DFT results

| Compound | Space group | System | Method | Remark | Result |
|---|---|---|---|---|---|
| intermetallic NiAgCu$_{4}$(11$\bar{2}$0) | #164 | 7.8 Å film | HISS | - | near-Fermi-level density of states (DOS, window half-width ≈ 0.2 eV) 0.280 states/eV per atom; spin polarization P close to the Fermi level 0.13 %; largest local magnetic moment (spin contribution) 0.994 Bohr magnetons |
| TaPt4 | I4/m | (110) surface, 13.3 Å film | DFT-HSE06 | - | near-Fermi-level density of states (DOS, window half-width ≈ 0.2 eV) 0.676 states/eV per atom |
| ZrCuSiP | P4/nmm | (100) surface, 5.3 Å film | DFT-r2SCAN | - | near-Fermi-level density of states (DOS, window half-width ≈ 0.2 eV) 0.807 states/eV per atom |
| intermetallic Sr$_{4}$AuGa(110) | #123 | 10.9 Å film | SOGGA | - | near-Fermi-level density of states (DOS, window half-width ≈ 0.2 eV) 0.963 states/eV per atom |
| Ca3La2 | R-3m | - | DFT-HSE06 | - | near-Fermi-level density of states (DOS, window half-width ≈ 0.2 eV) 0.928 states/eV per atom |
| NbRhAl2 | P4/mmm | (110) surface, 8.3 Å film | r2SCAN+D3(BJ)-ATM | - | near-Fermi-level density of states (DOS, window half-width ≈ 0.2 eV) 0.600 states/eV per atom |
| intermetallic SrLa$_{4}$Pt$_{4}$ | #87 | - | BEEF-vdW | - | near-Fermi-level density of states (DOS, window half-width ≈ 0.2 eV) 0.657 states/eV per atom |
| indium bismuth oxide (InBiO$_{2}$) | #194 | (10$\bar{1}$0) facet, 11.6 Å film | HISS | doubtful | near-Fermi-level density of states (DOS, window half-width ≈ 0.2 eV) 0.123 states/eV per atom |
| V5MnRu6 | Cmmm | (010) surface, 18.9 Å film | DFT-PBEsol | not the ground state | near-Fermi-level density of states (DOS, window half-width ≈ 0.2 eV) 1.032 states/eV per atom; spin polarization P close to the Fermi level 5.75 %; largest local magnetic moment (spin contribution) 3.358 Bohr magnetons |
| La$_{5}$CS$_{4}$ | - | slab model of the (110) surface, about 13 Å thick ({210} on the underlying cubic axes), with Y for the outermost La | DFT-r2SCAN | - | near-Fermi-level density of states (DOS, window half-width ≈ 0.2 eV) 0.435 states/eV per atom |
| intermetallic PdNiSn$_{4}$(010) | #14 | 3.5 Å film | r2SCAN+rVV10 | - | near-Fermi-level density of states (DOS, window half-width ≈ 0.2 eV) 0.699 states/eV per atom |
| intermetallic Fe$_{3}$Al$_{4}$(100) | #139 | 4.5 Å film | HISS | doubtful: the cells may be in different spin or electronic states, so their differences needn't come from the stated change | near-Fermi-level density of states (DOS, window half-width ≈ 0.2 eV) 0.238 states/eV per atom; spin polarization P close to the Fermi level 1.05 %; largest local magnetic moment (spin contribution) 3.174 Bohr magnetons |
| intermetallic Ru$_{2}$CoNiAl$_{4}$(100) | #139 | 8.3 Å film | HISS | - | near-Fermi-level density of states (DOS, window half-width ≈ 0.2 eV) 0.368 states/eV per atom |
| intermetallic Fe$_{2}$CoPt(100) | #119 | 7.2 Å film | DFT-PBEsol | - | near-Fermi-level density of states (DOS, window half-width ≈ 0.2 eV) 1.059 states/eV per atom; spin polarization P close to the Fermi level -58.36 %; largest local magnetic moment (spin contribution) 2.999 Bohr magnetons |
| iron silicide (Fe$_{2}$Si) | #164 | (11$\bar{2}$0) facet, 3.9 Å film | DFT-PBEsol | - | near-Fermi-level density of states (DOS, window half-width ≈ 0.2 eV) 0.889 states/eV per atom; spin polarization P close to the Fermi level -13.32 %; largest local magnetic moment (spin contribution) 2.044 Bohr magnetons |
| titanium vanadium silicide (Ti$_{2}$V$_{3}$Si$_{4}$) | #14 | (100) facet, 12.1 Å film | HISS | - | near-Fermi-level density of states (DOS, window half-width ≈ 0.2 eV) 0.225 states/eV per atom |
| intermetallic AgCu$_{2}$Al | #59 | - | r2SCAN+rVV10 | - | near-Fermi-level density of states (DOS, window half-width ≈ 0.2 eV) 0.314 states/eV per atom |
| CeRuSi3 | I4mm | (100) surface, 4.1 Å film | DFT-PBEsol | - | near-Fermi-level density of states (DOS, window half-width ≈ 0.2 eV) 1.551 states/eV per atom |
| hafnium tantalum silicide (HfTa$_{4}$Si$_{3}$) | #140 | (100) facet, 10.0 Å film | DFT-r2SCAN | - | near-Fermi-level density of states (DOS, window half-width ≈ 0.2 eV) 0.699 states/eV per atom |
| intermetallic Y$_{3}$IrPd$_{2}$Al$_{3}$(10$\bar{1}$0) | #189 | 18.1 Å film | DFT-r2SCAN | - | near-Fermi-level density of states (DOS, window half-width ≈ 0.2 eV) 0.604 states/eV per atom |
| hafnium zinc aluminum nitride (Hf$_{4}$ZnAlN$_{2}$) | #187 | (11$\bar{2}$0) facet, 6.4 Å film | DFT-HSE06 | - | near-Fermi-level density of states (DOS, window half-width ≈ 0.2 eV) 0.390 states/eV per atom |
| nickel germanide (Ni$_{5}$Ge) | #65 | (100) facet, 5.3 Å film | DFT-PBEsol | - | near-Fermi-level density of states (DOS, window half-width ≈ 0.2 eV) 1.328 states/eV per atom; spin polarization P close to the Fermi level -45.23 %; largest local magnetic moment (spin contribution) 0.414 Bohr magnetons |
| HfZrSeTe$_{3}$ | #8 | - | rVV10 | - | near-Fermi-level density of states (DOS, window half-width ≈ 0.2 eV) 0.220 states/eV per atom; isotropic shear modulus μ (Hill approximation) 19.19 GPa; Young's modulus (Voigt–Reuss–Hill average) 47.22 GPa; Poisson's ratio (Hill) 0.230 |
| barium nickel germanide (BaNiGe$_{2}$) | #166 | - | r2SCAN+rVV10 | - | near-Fermi-level density of states (DOS, window half-width ≈ 0.2 eV) 0.399 states/eV per atom; mean carrier speed at the Fermi energy 5.552 10⁵ m/s |